DFT results

compound	theory	remark	thermodynamic energy threshold E_thr at 0 K [eV]
gas-phase dissociative electron attachment e⁻ + BEtCl2 → BCl2⁻ + C2H5	B2GP-PLYP-D3(BJ)//ωB97X-D3(BJ)	not checked against measurements	3.08
gas-phase ion-pair formation e⁻ + SiMe(NH2)3 → SiMe(NH2)2⁺ + NH2⁻ + e⁻	r2SCAN-D4//ωB97X-D3(BJ)	not checked against measurements	9.44
gas-phase dissociative ionization e⁻ + MoCp2(OH) → MoCp2 + OH⁺ + 2 e⁻	B2GP-PLYP-D3(BJ)//ωB97X-D3(BJ)	not checked against measurements	16.16
fragmentation of gaseous AsH2(OH) into AsH2 and OH⁻ upon electron capture	r2SCAN-D4//ωB97X-D3(BJ)	not checked against measurements	1.51